{"formula": "Ni3Al2Si2", "sg": "R-3m, rhombohedral", "xc": "r²SCAN", "formation energy [eV per atom]": -0.50}
{"formula": "InAl2P3", "sg": "Cmc21, orthorhombic", "xc": "r²SCAN+rVV10", "formation energy [eV per atom]": -0.60}
{"formula": "KSr2HfTi2ON5", "sg": "P4/nmm", "xc": "r²SCAN", "formation energy [eV per atom]": -1.80}
{"formula": "Pt4Si", "sg": "Cmmm, orthorhombic", "xc": "DFT-LDA", "formation energy [eV per atom]": -0.44}
{"formula": "NaOH·H2O", "sg": "Pbca, orthorhombic", "xc": "r²SCAN+rVV10", "formation energy [eV per atom]": -1.30, "experiment": "formation enthalpy -732.7 kJ/mol for NaOH(H2O) (298 K)"}
{"formula": "Cd31CmAsTe24S7", "sg": "Cm, monoclinic", "xc": "r²SCAN+rVV10", "formation energy [eV per atom]": -0.57}
{"formula": "Hf2IrPdSnAs", "sg": "R3m, rhombohedral", "xc": "r²SCAN", "formation energy [eV per atom]": -0.88}
{"formula": "La2TeO6", "sg": "P321, trigonal", "xc": "r²SCANh", "formation energy [eV per atom]": -2.73}
{"formula": "MoGe2", "sg": "P6222, hexagonal", "xc": "r²SCAN", "formation energy [eV per atom]": -0.08}
{"formula": "BiSnNb2S4", "sg": "R-3m, rhombohedral", "xc": "r²SCAN+rVV10", "formation energy [eV per atom]": -0.96}
{"formula": "La3BC2O", "sg": "Cmcm", "xc": "r²SCAN", "formation energy [eV per atom]": -1.16}
{"formula": "Na2Sc24Sb6N21", "sg": "C2/m, monoclinic", "xc": "r²SCAN", "formation energy [eV per atom]": -1.84}
{"formula": "MoOsSi", "sg": "Pnma, orthorhombic", "xc": "r²SCAN", "formation energy [eV per atom]": -0.28}
{"formula": "YCd(OH)3Cl2", "sg": "P21/m, monoclinic", "xc": "HSE06+D3", "formation energy [eV per atom]": -1.81}
{"formula": "Ta2CdC", "sg": "P-3m1, trigonal", "xc": "r²SCAN", "formation energy [eV per atom]": -0.45}
{"formula": "KCo2P2", "sg": "I4/mmm, tetragonal", "xc": "r²SCAN", "formation energy [eV per atom]": -0.58}